{"compound": "Ti₅SnIn₂O₂", "space_group": "I4/mmm, #139", "method": "DFT (r2SCAN)", "cell volume per atom [Å³ per atom]": 16.0}
{"compound": "ordered RbAgSe₀.₅Te₀.₅", "space_group": "P6̄m2, #187", "system": "-1% biaxial strain parallel to (101̄0)", "method": "DFT (r2SCAN)", "cell volume per atom [Å³ per atom]": 31.7}
{"compound": "RbCd₄P₂Bi", "space_group": "R3̄m, #166", "method": "MACE-MPA-0 (machine-learned potential)", "cell volume per atom [Å³ per atom]": 28.6}
{"compound": "Zr3C2Si", "space_group": "P63/mmc", "method": "vdW-DF2", "cell volume per atom [Å³ per atom]": 16.1}
{"compound": "Zr₃WSi₂", "space_group": "Fmm2, #42", "method": "DFT (r2SCAN)", "cell volume per atom [Å³ per atom]": 17.8}
{"compound": "BiSbNb₂O₈", "space_group": "P1̄, #2", "method": "DFT-PBEsol", "cell volume per atom [Å³ per atom]": 13.5}
{"compound": "ordered Ga₀.₅Al₀.₅BP₂", "space_group": "Pm, #6", "method": "DFT (r2SCAN)", "cell volume per atom [Å³ per atom]": 15.9}
{"compound": "Ba₄SbBiO", "space_group": "I4mm, #107", "method": "DFT (r2SCAN)", "cell volume per atom [Å³ per atom]": 37.4}
{"compound": "TiNi2As2", "space_group": "P-3m1", "method": "DFT (LDA)", "cell volume per atom [Å³ per atom]": 14.3}
{"compound": "IrRhZnAl", "space_group": "F4̄3m, #216", "system": "-0.8% biaxial strain parallel to (110)", "method": "OFR2", "cell volume per atom [Å³ per atom]": 13.1}
{"compound": "Ag₄Al₃", "space_group": "Immm, #71", "system": "+1% biaxial strain parallel to (001)", "method": "DFT (r2SCAN)", "cell volume per atom [Å³ per atom]": 16.5}
{"compound": "ZrV₂N", "space_group": "P4/nmm, #129", "method": "DFT-PBEsol", "cell volume per atom [Å³ per atom]": 12.7}
{"compound": "Sc₂NiP", "space_group": "Amm2, #38", "method": "DFT (r2SCAN)", "cell volume per atom [Å³ per atom]": 16.7}
{"compound": "In₂Al₂GaN₄As", "space_group": "Imm2, #44", "method": "r²SCAN+D3(BJ)-ATM+SOC", "cell volume per atom [Å³ per atom]": 14.2}
{"compound": "AgSc₂AsSe₂", "space_group": "I4̄m2, #119", "method": "MACE-MPA-0 (machine-learned potential)", "cell volume per atom [Å³ per atom]": 28.7}
{"compound": "CuPt-ordered GaP₀.₅As₀.₅", "method": "GFN1-xTB (tight binding)", "cell volume per atom [Å³ per atom]": 23.2}